compound & symmetry & method & formation energy [eV atom⁻¹] \\
\hline
Li3HgSe & P4/nmm & r²SCAN+rVV10 & -0.92 \\
TlFeSe2 & C2/m & r²SCAN+rVV10 & -0.46 \\